Computed values

Within r2SCAN+rVV10, a surface Cu atom (bonded to 9 Cu, and to C of the adsorbate; 0.2 Å above the adsorbate-free surface's top heavy atom) beside the adsorbed product of the step Cu(acac)2 → Cu(acac)* + acac* on clean (111) surface of copper (θ = 1.14 nm⁻²) (remark: the product may have lower forms) is found to have a shortest Cu–Cu bond length of 2.50 Å, a longest Cu-Cu bond distance of 2.63 Å and a surface–adsorbate Cu–C bond length of 2.25 Å.